Crystal  Symmetry  Method  V/N [Å^3/atom]
CaSbO₂I  Cmcm  r2SCANh  20
Mn₂SiTe₄  P4̄m2  r2SCAN+rVV10  30
K₂LiSb  Cmcm  HSE  36
In2SnCl6  Fm-3m  HSEsol  27
Na3Fe2O5  P21  r2SCAN+U  14
Li₂MgF₄  R3m  r²SCAN  10
Rb₂LiAlF₆  Fm3̄m  GGA-PBE  14
CaY₂C  P6₃/mmc  r²SCAN  28